Computed values

Fe5Pt in P4/mmm by r²SCAN => Bader partial charge averaged over Fe sites 0.17 e, Bader partial charge averaged over Pt sites -0.86 e
Tl2MnSiSe4 in I-42m by r²SCAN+rVV10 => Bader partial charge averaged over Tl sites 0.57 e, Bader partial charge averaged over Mn sites 1.12 e, Bader partial charge averaged over Si sites 2.17 e, Bader partial charge averaged over Se sites -1.11 e
AgBiSeS in P63mc by r²SCAN+rVV10 => Bader partial charge averaged over Ag sites 0.37 e, Bader partial charge averaged over Bi sites 1.27 e, Bader partial charge averaged over Se sites -0.78 e, Bader partial charge averaged over S sites -0.87 e
InGa2Sn in Pmmn by r²SCAN => Bader partial charge averaged over In sites 0.12 e, Bader partial charge averaged over Ga sites -0.06 e, Bader partial charge averaged over Sn sites 0.01 e
Ba5P5Br3 in C2/m by r²SCAN+rVV10 => Bader partial charge averaged over Ba sites 1.41 e, Bader partial charge averaged over P sites -0.92 e, Bader partial charge averaged over Br sites -0.82 e
Sc2HfVO6 in R3 by r²SCAN+U => Bader partial charge averaged over Sc sites 2.08 e, Bader partial charge averaged over Hf sites 2.66 e, Bader partial charge averaged over V sites 1.57 e, Bader partial charge averaged over O sites -1.40 e
Mg4TaRh5 in P4/mmm by r²SCAN => Bader partial charge averaged over Mg sites 1.58 e, Bader partial charge averaged over Ta sites 1.46 e, Bader partial charge averaged over Rh sites -1.56 e
VWO4 in Pna21 by r²SCAN+U => Bader partial charge averaged over V sites 1.95 e, Bader partial charge averaged over W sites 2.91 e, Bader partial charge averaged over O sites -1.22 e
Gd3RhAu2In3 in P-62m by r²SCAN => Bader partial charge averaged over Gd sites 1.57 e, Bader partial charge averaged over Rh sites -1.26 e, Bader partial charge averaged over Au sites -1.64 e, Bader partial charge averaged over In sites -0.06 e
MgPtCu4 in F-43m by r²SCAN => Bader partial charge averaged over Mg sites 1.64 e, Bader partial charge averaged over Pt sites -1.07 e, Bader partial charge averaged over Cu sites -0.14 e
Zr2RhAu6 in C2/m by r²SCAN => Bader partial charge averaged over Zr sites 1.84 e, Bader partial charge averaged over Rh sites -0.58 e, Bader partial charge averaged over Au sites -0.52 e
Sc4Zr9Zn11 in Cmmm by r²SCAN => Bader partial charge averaged over Sc sites 1.27 e, Bader partial charge averaged over Zr sites 0.93 e, Bader partial charge averaged over Zn sites -1.22 e
MgBi2 in C2/m by r²SCAN+rVV10 => Bader partial charge averaged over Mg sites 1.47 e, Bader partial charge averaged over Bi sites -0.73 e
LaRh2Al2 in I4/mmm by r²SCAN => Bader partial charge averaged over La sites 1.53 e, Bader partial charge averaged over Rh sites -2.51 e, Bader partial charge averaged over Al sites 1.74 e
CrPSe2S2 in C2/m by r²SCAN+rVV10 => Bader partial charge averaged over Cr sites 1.34 e, Bader partial charge averaged over P sites 0.90 e, Bader partial charge averaged over Se sites -0.39 e, Bader partial charge averaged over S sites -0.73 e
Hf2CuN in Cmcm by r²SCAN => Bader partial charge averaged over Hf sites 1.55 e, Bader partial charge averaged over Cu sites -1.09 e, Bader partial charge averaged over N sites -2.01 e